| Formula | Symmetry | Case | Theory | Remark | net spin moment [μB/atom] | experimental value |
|---|---|---|---|---|---|---|
| CuSiSO₂ | Pmc2₁ | - | r²SCAN+rVV10 | doubtful: the k-mesh, or the interpolation on it, may be too coarse | 0.08 | - |
| CaPtMnSi₂ | I4̄m2 | - | DFT (LDA) | - | 0.15 | - |
| VAu₅ | P2/m | biaxially strained by +1.5% in the (001) plane | vdW-DF-cx | - | 0.00 | - |
| Sr₄CoCuAg₂N₂ | I4/mmm | - | DFT (LDA) | - | 0.07 | - |
| CoPd₇ | Fm3̄m | - | TM | doubtful | 0.54 | - |
| HfMnFe₆Al₄ | C2/m | - | rVV10 | - | 0.32 | - |
| MnPdNi4 | F-43m | - | DFT-PBEsol | - | 0.88 | - |
| SrCo3Ga2 | P6/mmm | - | vdW-DF-cx | - | 0.29 | - |
| MgAgAs-type ErPdSb | - | - | DFT-PBEsol | doubtful: the run may have ended in a false, metastable or unconverged electronic or spin state | 0.90 | - |
| CrTiSi3C5 | P3m1 | +0.5% biaxial strain in the (0001) plane | hybrid DFT (HSE06) | - | 0.20 | - |
| D019 Mn₃Ge | - | - | WC | - | 1.80 | Mn3Ge (D0_22, I4/mmm): saturation moment per atom = 0.23 μB (298 K, composition Mn3.4Ge) |
| MgCr2SnO6 | R3 | on the lattice of MnCr2SnO6 | DFT (r2SCAN) | - | 0.60 | - |
| NiZrO3 | R-3 | +1% biaxial strain in the (10-10) plane | hybrid DFT (HSE06) | - | 0.40 | - |
| Cs2LiMoF6 | Fm-3m | - | Hartree-Fock | - | 0.30 | - |
| NiRe₂O₈ | P3̄m1 | (0001) biaxial strain, ε∥ = +3%, ε⊥ = 0 | hybrid DFT (HSE06) | - | 0.18 | - |
| Co₃Ag₂Sn | C2/m | - | rev-vdW-DF2 | - | 0.80 | - |
| RuCuBi2O6 | R3 | - | hybrid DFT (HSE06) | not the ground state | 0.30 | - |
| Ni3In | P63/mmc | -1.6% uniaxial strain along [1-100] | r²SCAN+rVV10 | - | 0.21 | - |
| Ti₂Nb₃N₅ | P6̄m2 | - | DFT (r2SCAN) | - | 0.18 | - |
| Fe2Pt | Cmmm | - | DFT (r2SCAN) | - | 2.14 | - |
| PrNiB2 | Amm2 | - | DFT-PBEsol | not the ground state | 0.43 | - |
| antiperovskite Mn₃CuN | - | - | hybrid DFT (HSE06) | not the ground state | 2.24 | - |
| BaCrNiAs₂ | I4̄m2 | pressurized to 4 GPa | optPBE-vdW | - | 0.39 | - |
| Rh3NiGa2 | P-3m1 | - | DFT-PBEsol | - | 0.15 | - |
| Ca2Fe2OS2F2 | I4/mmm | - | optB88-vdW | - | 0.81 | - |
| Ni5PdCu2 | I4/mmm | - | HSE12s | - | 0.72 | - |
| AuCrO2 | Cmcm | - | PBEsol+U | - | 0.00 | - |
| Ru₂Co₂Ni | P2/m | (001) biaxial strain, ε∥ = -3%, ε⊥ = 0 | hybrid DFT (HSE06) | - | 1.27 | - |
| InFeF₆ | P1̄ | -1.5% uniaxial strain parallel to [112̄0] | PBEsol+SOC | - | 0.00 | - |
| GeVTe₃ | R3̄ | - | DFT (r2SCAN) | - | 0.40 | - |
| VSeTe | P3m1 | - | mBEEF | - | 0.45 | - |
| CoNi₂Pd | R3̄m | - | DFT-PBEsol | - | 0.85 | - |